Crystal  Symmetry  Method  Remark  E_mix (ref. BaO and CaO, both Fm3̄m) [meV per atom]
ordered Ba₀.₇₅Ca₀.₂₅O  Pm3̄m  r²SCAN+rVV10  doubtful: it includes the strain energy of another functional's geometry  130.6